Computed values

| compound | space group | case | functional | remark | result |
|---|---|---|---|---|---|
| wurtzite GaN | P63mc | Be on Ga's site next to Ca on Ga's site, net spin 1 μB at charge -1 and 0 μB at charge -2 | DD-r2SCAN | the pair isn't bound at some charges; such barriers missed their lab check, and real ones can be far lower | classical electron-capture energy barrier from the crossing of the configuration-coordinate curves, initial charge -1 0.59 eV; electron capture barrier from Marcus theory (initial charge state -1) 0.61 eV; Marcus barrier for valence-band hole capture by the -2 charge state 0.37 eV |
| cubic GaP | - | substitutional silver impurity at the gallium site (AgGa), net magnetization 3 μB (q = +1), 2 μB (q = 0) | DD-r2SCAN | the spin is unsure; such barriers missed their lab check, and real ones can be far lower | hole capture barrier Eb (classical, CCD, initial charge state q = 0) 0.01 eV; Marcus barrier for valence-band hole capture by the 0 charge state 0.01 eV |
| alpha-Al₂O₃ | R-3c, rhombohedral | substitutional carbon impurity at the oxygen site (CO), spin-polarized, total moment 1 μB at charge state -1 and 0 μB at charge state -2, not the lowest-energy structure but a metastable one at charge state -2 | DD-r2SCAN | such barriers missed their lab check, and real ones can be far lower | classical electron-capture energy barrier from the crossing of the configuration-coordinate curves, initial charge -1 0.74 eV; electron capture barrier from Marcus theory (initial charge state -1) 0.69 eV |
| zinc-blende ZnS | F-43m | P on S's site, net spin 0 μB at charge +1 and 1 μB at charge 0 | r²SCAN | the spin is unsure; one charge would lose its carrier to a band; one vibration describes it poorly; such barriers missed their lab check, and real ones can be far lower | classical electron-capture energy barrier from the crossing of the configuration-coordinate curves, initial charge +1 0.00 eV |
| HfZrO₄ | Pc, monoclinic | vacancy–silicon complex (VO–SiHf), at an O site coordinated by 2 Hf and 1 Zr (mean distance 2.11 Å), magnetic moment 1 μB in charge state -1 and 0 μB in charge state -2 | r²SCAN | it has rearranged away from the named sites; such barriers missed their lab check, and real ones can be far lower | classical electron-capture energy barrier from the crossing of the configuration-coordinate curves, initial charge -1 0.06 eV; electron capture barrier from Marcus theory (initial charge state -1) 0.05 eV |
| beta-Si₃N₄ | P6₃/m, hexagonal | carbon–carbon complex (CSi–CSi), spin-polarized, total moment 0 μB at charge state 0 and 1 μB at charge state -1, not the lowest-energy structure but a metastable one at charge state -1 | r²SCAN | one charge is never the lowest (negative U); the pair isn't bound at some charges; such barriers missed their lab check, and real ones can be far lower | hole capture barrier Eb (classical, CCD, initial charge state q = -1) 0.81 eV; Marcus barrier for valence-band hole capture by the -1 charge state 1.30 eV |
| C | Fd-3m | Ge on C's site next to Mg on C's site, net spin 0 μB at charge 0 and 1 μB at charge -1 | DD-r2SCAN | it has rearranged away from the named sites; the carrier changes its orbital on the way; from an extrapolated curve; such barriers missed their lab check, and real ones can be far lower | classical electron-capture energy barrier from the crossing of the configuration-coordinate curves, initial charge 0 0.12 eV |
| B1 MgO | - | substitutional nickel impurity at the magnesium site (NiMg), net magnetization 2 μB (q = 0), 1 μB (q = -1) | HISS | such barriers missed their lab check, and real ones can be far lower | classical electron-capture energy barrier from the crossing of the configuration-coordinate curves, initial charge 0 0.01 eV; electron capture barrier from Marcus theory (initial charge state 0) 0.01 eV |
| β-Ga2O3 | C2/m | P on O's site, on the O site with 4 Ga neighbours at a mean 2.01 Å, net spin 1 μB at charge +4 and 0 μB at charge +3 | DD-r2SCAN | it has rearranged away from the named sites; one charge is never the lowest (negative U); the same atoms are lower as another defect; an unsure charge correction; one vibration describes it poorly; the host also self-traps holes; such barriers missed their lab check, and real ones can be far lower | hole capture barrier Eb (classical, CCD, initial charge state q = +3) 0.33 eV; Marcus barrier for valence-band hole capture by the +3 charge state 0.06 eV |
| rhombohedral LaAlO₃ | R-3c, rhombohedral | substitutional vanadium impurity at the aluminum site, net magnetization 1 μB (q = +1), 2 μB (q = 0) | r²SCAN | the carrier changes its orbital on the way; from an extrapolated curve; such barriers missed their lab check, and real ones can be far lower | classical electron-capture energy barrier from the crossing of the configuration-coordinate curves, initial charge +1 0.42 eV |
| α-quartz SiO₂ | - | vacancy–vacancy complex (VO–VO), spin-polarized, total moment 0 μB at charge state 0 and 1 μB at charge state -1, not the lowest-energy structure but a metastable one at charge state 0 | HISS | such barriers missed their lab check, and real ones can be far lower | classical electron-capture energy barrier from the crossing of the configuration-coordinate curves, initial charge 0 0.01 eV; electron capture barrier from Marcus theory (initial charge state 0) 0.00 eV |
| InGaZnO₄ | P2/m, monoclinic | fluorine–tungsten complex (Fᵢ–W_In), cations ordered, In site, first shell of 6 O with mean distance 2.19 Å, m_tot = 0 μB at q = +2 and 1 μB at q = +1, metastable (not lowest-energy) state at q = +1 | r²SCAN | such barriers missed their lab check, and real ones can be far lower | classical electron-capture energy barrier from the crossing of the configuration-coordinate curves, initial charge +2 0.12 eV; hole capture barrier Eb (classical, CCD, initial charge state q = +1) 0.11 eV |
| Si-I | - | platinum–arsenic complex (PtSi–AsSi), net magnetization 0 μB (q = +1), 1 μB (q = 0) | DD-r2SCAN | the carrier changes its orbital on the way; from an extrapolated curve; such barriers missed their lab check, and real ones can be far lower | hole capture barrier Eb (classical, CCD, initial charge state q = 0) 0.44 eV |
| bixbyite In₂O₃ | Ia-3, cubic | vacancy–zinc complex (VIn–ZnIn), 6-fold O-coordinated In site (mean distance 2.18 Å) and 6-fold O-coordinated In site (mean distance 2.19 Å), total magnetic moment 2 μB for q = 0 and 1 μB for q = -1 | HSE06 | the carrier changes its orbital on the way; such barriers missed their lab check, and real ones can be far lower | classical electron-capture energy barrier from the crossing of the configuration-coordinate curves, initial charge 0 0.11 eV |
| zinc-blende InP | F-43m, cubic | substitutional silver impurity at the indium site (AgIn), net magnetization 1 μB (q = -1), 0 μB (q = -2) | HSE06 | from an extrapolated curve; such barriers missed their lab check, and real ones can be far lower | hole capture barrier Eb (classical, CCD, initial charge state q = -2) 0.64 eV |
| Ge-I | - | oxygen–bismuth complex (Oᵢ–Bi_Ge), net magnetization 1 μB (q = 0), 0 μB (q = -1) | DD-r2SCAN | one charge is never the lowest (negative U); the pair isn't bound at some charges; such barriers missed their lab check, and real ones can be far lower | classical electron-capture energy barrier from the crossing of the configuration-coordinate curves, initial charge 0 0.00 eV; electron capture barrier from Marcus theory (initial charge state 0) 0.00 eV; Marcus barrier for valence-band hole capture by the -1 charge state 0.00 eV |
| anatase TiO₂ | I4₁/amd, tetragonal | substitutional germanium impurity at the titanium site (GeTi), net magnetization 1 μB (q = +1), 0 μB (q = 0) | HSE06 | such barriers missed their lab check, and real ones can be far lower | classical electron-capture energy barrier from the crossing of the configuration-coordinate curves, initial charge +1 0.43 eV |
| hexagonal GeO₂ | - | substitutional magnesium impurity at the germanium site (MgGe), net magnetization 1 μB (q = +1), 0 μB (q = 0) | r²SCAN | it has rearranged away from the named sites; the same atoms are lower as another defect; such barriers missed their lab check, and real ones can be far lower | classical electron-capture energy barrier from the crossing of the configuration-coordinate curves, initial charge +1 1.90 eV; electron capture barrier from Marcus theory (initial charge state +1) 2.22 eV; Marcus barrier for valence-band hole capture by the 0 charge state 0.00 eV |
| β-SiC | - | substitutional cobalt impurity at the silicon site (CoSi), spin-polarized, total moment 1 μB at charge state 0 and 2 μB at charge state -1, not the lowest-energy structure but a metastable one at charge state -1 | DD-r2SCAN | from an extrapolated curve; such barriers missed their lab check, and real ones can be far lower | classical electron-capture energy barrier from the crossing of the configuration-coordinate curves, initial charge 0 0.36 eV; hole capture barrier Eb (classical, CCD, initial charge state q = -1) 1.48 eV |
| monoclinic ZrO₂ | - | substitutional strontium impurity at the zirconium site (SrZr), net magnetization 1 μB (q = -1), 0 μB (q = -2) | DD-r2SCAN | one charge is never the lowest (negative U); such barriers missed their lab check, and real ones can be far lower | classical electron-capture energy barrier from the crossing of the configuration-coordinate curves, initial charge -1 1.05 eV |
| cubic BAs | #216 | substitutional Cu on the B site, total spin moment of 2 μB in the 0 charge state and 1 μB in the -1 charge state | HSE06 | the spin is unsure; the carrier changes its orbital on the way; from an extrapolated curve; such barriers missed their lab check, and real ones can be far lower | hole capture barrier Eb (classical, CCD, initial charge state q = -1) 0.28 eV |
| cubic Y2O3 | Ia-3 | Si on Y's site, on the Y site with 6 O neighbours at a mean 2.28 Å, net spin 0 μB at charge +1 and 1 μB at charge 0 | HISS | one charge is never the lowest (negative U); the carrier changes its orbital on the way; from an extrapolated curve; such barriers missed their lab check, and real ones can be far lower | classical electron-capture energy barrier from the crossing of the configuration-coordinate curves, initial charge +1 0.03 eV |
| monoclinic HfO₂ | - | vacancy–carbon complex (VO–CO), at O sites with 4 Hf neighbors (average 2.20 Å) and 3 Hf neighbors (average 2.08 Å), spin moment 0 μB in the +2 charge state and 1 μB in the +1 charge state, with the +1 charge state in a metastable structure | r²SCAN | it has rearranged away from the named sites; one charge is never the lowest (negative U); one vibration describes it poorly; from an extrapolated curve; such barriers missed their lab check, and real ones can be far lower | classical electron-capture energy barrier from the crossing of the configuration-coordinate curves, initial charge +2 0.01 eV; electron capture barrier from Marcus theory (initial charge state +2) 0.01 eV |
| hexagonal La₂O₃ | - | substitutional bismuth impurity at the lanthanum site (BiLa), net magnetization 1 μB (q = -1), 0 μB (q = -2) | r²SCAN | one charge is never the lowest (negative U); the same atoms are lower as another defect; such barriers missed their lab check, and real ones can be far lower | classical electron-capture energy barrier from the crossing of the configuration-coordinate curves, initial charge -1 0.00 eV; electron capture barrier from Marcus theory (initial charge state -1) 0.00 eV |
| hafnon (HfSiO₄) | - | substitutional lanthanum impurity at the hafnium site (LaHf), net magnetization 2 μB (q = +1), 1 μB (q = 0) | HSE06 | the carrier changes its orbital on the way; from an extrapolated curve; such barriers missed their lab check, and real ones can be far lower | hole capture barrier Eb (classical, CCD, initial charge state q = 0) 0.17 eV |
| rutile SnO₂ | - | substitutional copper impurity at the tin site (CuSn), net magnetization 3 μB (q = 0), 2 μB (q = -1) | r²SCAN | the spin is unsure; such barriers missed their lab check, and real ones can be far lower | classical electron-capture energy barrier from the crossing of the configuration-coordinate curves, initial charge 0 0.73 eV |
| wurtzite ZnO | P6₃mc, hexagonal | substitutional chromium impurity at the zinc site (CrZn), net magnetization 2 μB (q = +2), 3 μB (q = +1) | DD-r2SCAN | from an extrapolated curve; such barriers missed their lab check, and real ones can be far lower | classical electron-capture energy barrier from the crossing of the configuration-coordinate curves, initial charge +2 0.02 eV |
| wurtzite AlN | P63mc | Mg on Al's site next to interstitial H, net spin 1 μB at charge +1 and 0 μB at charge 0 | HSE06 | such barriers missed their lab check, and real ones can be far lower | hole capture barrier Eb (classical, CCD, initial charge state q = 0) 0.10 eV |
| B3 AlAs | - | arsenic vacancy (VAs), net magnetization 1 μB (q = +2), 0 μB (q = +1) | DD-r2SCAN | one charge is never the lowest (negative U); such barriers missed their lab check, and real ones can be far lower | hole capture barrier Eb (classical, CCD, initial charge state q = +1) 0.04 eV; Marcus barrier for valence-band hole capture by the +1 charge state 0.03 eV |
| zinc-blende CdTe | - | substitutional rhenium impurity at the cadmium site (ReCd), spin-polarized, total moment 4 μB at charge state +1 and 5 μB at charge state 0, not the lowest-energy structure but a metastable one at charge state +1 | HISS | from an extrapolated curve; such barriers missed their lab check, and real ones can be far lower | hole capture barrier Eb (classical, CCD, initial charge state q = 0) 0.06 eV |